Computed values

| Formula | Symmetry | Case | Theory | Remark | Result |
|---|---|---|---|---|---|
| IrBiSb(100) slab | P2$_{1}$/c, #14 | 6.1 Å thick film | HISS+SOC | doubtful: it includes the strain energy of another functional's geometry | surface energy 0.88 J/m2 |
| Sr3YPd8 | Cm | neutral Pd vacancy (site 1 of 4), 36-atom cell, from the pure elements | GGA-PBEsol | - | formation energy 1.94 eV |
| Ir$_{2}$CoAl(11$\bar{2}$0) slab | P3m1, #156 | 5.4 Å thick film | GGA-PBEsol | - | mean distance to the nearest neighbour 2.447 Å; distance between the film's outermost nuclei 4.261 Å; shortest distance between two atoms 2.376 Å |
| SnGe$_{3}$O$_{8}$ | P2/m, #10 | - | HSE | - | theoretical widest gap near the Fermi level 3.295 eV; theoretical gap between filled and empty levels 3.295 eV |
| ThCr2Si2-type BaRu2As2 | I4/mmm | (101) surface, 3.9 Å film | GGA-PBEsol | - | surface energy 1.40 J/m2 |
| InGa$_{7}$Te$_{4}$S$_{4}$ | P3m1, #156 | - | HSE06+D3(BJ) | - | theoretical widest gap near the Fermi level 0.329 eV; theoretical gap between filled and empty levels 0.329 eV |
| WRu$_{2}$Si(110) slab | P4/mmm, #123 | 4.0 Å thick film | HSEsol+SOC | - | density of states within about 0.2 eV of the Fermi level 0.834 states/eV per atom |
| CuAlSSe | Cc, #9 | Zn$_{\mathrm{Al}}$ center, 1 out of 10 | GGA-PBEsol | - | theoretical widest gap near the Fermi level 1.336 eV; theoretical gap between filled and empty levels 0.000 eV |